Simulation summary

1. amorphous oxide of Ga and Zn in the atomic ratio 5:1, O atom (neighbours Ga at 1.84 Å (which has 4 O), Ga at 1.89 Å (4 O), Ga at 1.92 Å (4 O); 2.33 Å from the defect) at an O vacancy (charge +2; the missing O was bonded to 3 Ga; nearest metals Ga at 1.9 Å, Ga at 2.2 Å, Ga at 2.3 Å, Ga at 3.0 Å and Ga at 3.5 Å), 1 eV broadening, energy scale calibrated to ZnO's measured peak: r²SCAN with half a core hole (remark: not checked against measurements; a learned potential made the glass) absolute height of the 1st of 2 peaks in the oxygen K-edge absorption spectrum 1.19 Mb, peak absorption cross section at the oxygen K edge (2nd peak out of 2) 0.46 Mb
2. amorphous In-Ga oxide (In:Ga = 1:2), O atom (neighbours Ga at 1.96 Å (which has 5 O), Ga at 2.02 Å (5 O), In at 2.14 Å (5 O), Ga at 2.24 Å (6 O)), defect-free, quenched sample 1, 1 eV broadening, energy scale calibrated to ZnO's measured peak: r²SCAN with a full core hole (remark: not checked against measurements; a learned potential made the glass) absolute height of the 1st of 3 peaks in the oxygen K-edge absorption spectrum 1.38 Mb, peak absorption cross section at the oxygen K edge (2nd peak out of 3) 0.69 Mb, absolute height of the 3rd of 3 oxygen K-edge absorption peaks 0.41 Mb
3. non-crystalline InGaZnO4 formed by cooling at 3 kelvin per picosecond, O atom (neighbours Ga at 1.81 Å (which has 4 O), In at 2.05 Å (5 O), In at 2.13 Å (6 O)), defect-free, quenched sample 7, 1 eV broadening, energy scale calibrated to ZnO's measured peak: LAK with a full core hole on r²SCAN geometries (remark: not checked against measurements; a learned potential made the glass) absolute height of the 1st of 2 peaks in the oxygen K-edge absorption spectrum 1.18 Mb, peak absorption cross section at the oxygen K edge (2nd peak out of 2) 0.71 Mb
4. amorphous oxide of In and Ga in the atomic ratio 1:5, O atom (neighbours Ga at 1.87 Å (which has 4 O), Ga at 1.90 Å (4 O), Ga at 2.03 Å (4 O); 2.38 Å from the defect) at an O vacancy (charge 0; the missing O was bonded to 1 In and 2 Ga; nearest metals Ga at 1.4 Å, In at 1.7 Å, Ga at 2.6 Å, Ga at 3.5 Å and Ga at 3.5 Å), 1 eV broadening, energy scale calibrated to ZnO's measured peak: r²SCAN with half a core hole (remark: not checked against measurements; a learned potential made the glass; includes a lasting rearrangement of the glass) absolute height of the 1st of 3 peaks in the oxygen K-edge absorption spectrum 1.01 Mb, peak absorption cross section at the oxygen K edge (2nd peak out of 3) 1.11 Mb, absolute height of the 3rd of 3 oxygen K-edge absorption peaks 0.47 Mb
5. amorphous oxide of Ga and Zn in the atomic ratio 1:2, O atom (neighbours Ga at 1.84 Å (which has 4 O), Zn at 1.89 Å (4 O), Zn at 1.94 Å (4 O)), defect-free, quenched sample 5, 1 eV broadening, energy scale calibrated to ZnO's measured peak: r²SCAN with half a core hole (remark: not checked against measurements; a learned potential made the glass) absorption cross-section at the only O K-edge peak 1.31 Mb
6. amorphous oxide of In and Zn in the atomic ratio 5:1, O atom (neighbours In at 2.10 Å (which has 5 O), In at 2.14 Å (5 O), In at 2.19 Å (5 O); 3.18 Å from the defect) at an O vacancy (charge +2; the missing O was bonded to 3 In; nearest metals In at 2.3 Å, In at 2.5 Å, In at 3.2 Å, In at 3.6 Å and In at 3.7 Å), 1 eV broadening, energy scale calibrated to ZnO's measured peak: LAK with a full core hole on r²SCAN geometries (remark: not checked against measurements; a learned potential made the glass; includes a lasting rearrangement of the glass) absolute height of the 1st of 7 peaks in the oxygen K-edge absorption spectrum 0.67 Mb, peak absorption cross section at the oxygen K edge (2nd peak out of 7) 0.80 Mb, absolute height of the 3rd of 7 oxygen K-edge absorption peaks 0.75 Mb, O K-edge XAS peak cross-section (peak 4 of 7) 0.63 Mb, O K-edge XAS peak cross-section (peak 5 of 7) 0.59 Mb, O K-edge XAS peak cross-section (peak 6 of 7) 0.35 Mb
7. amorphous In-Ga-Zn-O (In:Ga:Zn = 3:2:1), O atom (neighbours In at 2.07 Å (which has 5 O), In at 2.10 Å (4 O), In at 2.13 Å (5 O)), defect-free, quenched sample 2, 1 eV broadening, energy scale calibrated to ZnO's measured peak: r²SCAN with half a core hole (remark: not checked against measurements; a learned potential made the glass) absolute height of the 1st of 2 peaks in the oxygen K-edge absorption spectrum 1.29 Mb, peak absorption cross section at the oxygen K edge (2nd peak out of 2) 0.93 Mb
8. amorphous Ga-Zn oxide (Ga:Zn = 2:1), O atom (neighbours Ga at 1.85 Å (which has 4 O), Zn at 1.94 Å (4 O), Zn at 2.09 Å (4 O), Zn at 2.14 Å (2 O); 2.93 Å from the defect) at an O vacancy (charge 0; the missing O was bonded to 1 Ga and 2 Zn; nearest metals Zn at 1.3 Å, Ga at 1.8 Å, Zn at 2.8 Å, Ga at 3.0 Å and Zn at 3.1 Å), 1 eV broadening, energy scale calibrated to ZnO's measured peak: LAK with a full core hole on r²SCAN geometries (remark: not checked against measurements; a learned potential made the glass; includes a lasting rearrangement of the glass) absolute height of the 1st of 2 peaks in the oxygen K-edge absorption spectrum 1.04 Mb, peak absorption cross section at the oxygen K edge (2nd peak out of 2) 0.37 Mb
9. amorphous In-Ga-Zn oxide (In:Ga:Zn = 2:1:3), mean spectrum of 8 random O atoms, defect-free, quenched sample 1, 1 eV broadening, energy scale calibrated to ZnO's measured peak: r²SCAN with half a core hole (remark: not checked against measurements; a learned potential made the glass) absolute height of the 1st of 2 peaks in the oxygen K-edge absorption spectrum 1.02 Mb, peak absorption cross section at the oxygen K edge (2nd peak out of 2) 0.88 Mb
10. amorphous In-Ga oxide (In:Ga = 1:1), O atom (neighbours In at 2.04 Å (which has 5 O), In at 2.06 Å (6 O), In at 2.10 Å (5 O); 2.69 Å from the defect) at an O vacancy (charge 0; the missing O was bonded to 3 In and 1 Ga; nearest metals In at 1.7 Å, Ga at 1.8 Å, In at 2.2 Å, In at 2.6 Å and Ga at 3.0 Å), 1 eV broadening, energy scale calibrated to ZnO's measured peak: r²SCAN with a full core hole (remark: not checked against measurements; a learned potential made the glass) absolute height of the 1st of 3 peaks in the oxygen K-edge absorption spectrum 0.91 Mb, peak absorption cross section at the oxygen K edge (2nd peak out of 3) 0.68 Mb, absolute height of the 3rd of 3 oxygen K-edge absorption peaks 0.63 Mb